crystal & symmetry & functional & magnetization M [μ_B/atom] \\
\hline
Fe7Sn & I4/mmm & MS0 & 2.18 \\